First-principles data

InAlS2Se [#36] by HSE06+D3 -> computed smallest direct gap 2.810 eV
Cd4ZnHgS4Se2 [#8] by LDA -> volume 23.8 Å³/atom
Ca2Ru2O7 [#141], Ta substituting for Ru (Ta_Ru), site fraction 1/8 by r2SCAN+SOC -> density of states within about 0.4 eV of the Fermi level 0.636 states/eV per atom
D011 NiAl3, Zn substituting for Ni (Zn_Ni), site fraction 1/8 by MS1 (remark: doubtful) -> density of states within about 0.4 eV of the Fermi level 0.274 states/eV per atom
Al4P3As [P3m1], (11-20) surface, 3.9 Å film by GGA-PBEsol -> computed smallest direct gap 2.252 eV
Ag5Cu [#38], (010) surface, 8.4 Å thick film by HSE12 -> density of states within about 0.2 eV of the Fermi level 0.233 states/eV per atom
Ge2C [#141], (110) surface, 7.4 Å thick film by r2SCAN+rVV10 (remark: doubtful: it includes the strain energy of another functional's geometry) -> surface energy 1.69 J/m2
TaWCr2 [Fm-3m], Fe substituting for Cr, 1 in 16 by AM05 -> substitution energy -0.04 eV
WCrMn4 [#216], neutral W-on-Mn antisite (W_Mn), 24-site supercell by GGA-PBEsol -> density of states within about 0.4 eV of the Fermi level 1.306 states/eV per atom, spin polarisation near the Fermi level -0.74 %, net spin moment of the cell 0.608 μB, largest spin moment on one atom 0.593 μB
LaPdCuSn2 [P21/m], (010) surface, 8.9 Å film by AM05 -> computed band gap 0.00 eV
L12 TiPt3, Mn substituting for Pt (Mn_Pt), site fraction 1/24 by HSE -> substitution energy 0.63 eV
MoIr [#123], (110) surface, 5.8 Å thick film by LDA -> density of states within about 0.2 eV of the Fermi level 1.247 states/eV per atom
SnGeSeTe [#160], (11-20) surface, 8.4 Å thick film by r²SCAN -> ionization energy 4.95 eV
HfSb2 [#140], Ti substituting for Hf (Ti_Hf), site fraction 1/8 by GGA-PBEsol -> density of states within about 0.4 eV of the Fermi level 0.330 states/eV per atom
Ta5Mo4Ni [#123], (110) surface, 9.0 Å thick film by r²SCAN -> mean distance to the nearest neighbour 2.662 Å, distance between the film's outermost nuclei 6.816 Å, shortest distance between two atoms 2.516 Å
CaPdPtGe2 [I-4m2], (100) surface, 8.6 Å film by LDA (remark: doubtful: it includes the strain energy of another functional's geometry) -> surface energy 1.12 J/m2
In4Al2N5As [#8], neutral N vacancy (V_N) (next to 4 In), 36-site supercell by r²SCAN -> density of states within about 0.4 eV of the Fermi level 0.151 states/eV per atom
Hf5Si3 [#193], In substituting for Si (In_Si), site fraction 1/12 by GGA-PBEsol -> substitution energy 1.99 eV
Pb3SnSe4, (110)-cut slab, ~12 Å thick ({100} of the parent cubic lattice) by HSE -> ionization energy 4.36 eV
Co2AlSi2 [P-3m1] by LDA -> density of states within about 0.2 eV of the Fermi level 0.289 states/eV per atom
Hf2NiAsP [#194], (10-10) surface, 13.0 Å thick film by HISS -> computed band gap 0.00 eV
Ca2CdSbBr3 [P4/mmm] by r²SCAN -> reflectance at 589 nm 19.56 %, refractive index at 589 nm 2.499, extinction coefficient at 589 nm 0.429, refractive index at 193 nm 1.825, extinction coefficient at 193 nm 1.235
SnPb5S3Te2Se [#8] by HSE -> computed band gap 0.94 eV
Cu2Al, (001)-cut slab, film thickness ca. 8 Å, {0001} surface in the underlying hexagonal setting by HSE -> computed band gap 0.00 eV